DFT results

crystal & symmetry & method & bulk modulus [GPa] \\
\hline
MgYZn & P$\bar{6}$2m & r2SCAN meta-GGA & 59 \\
HoIr2B2 & Fddd & DFT (PBE) & 199 \\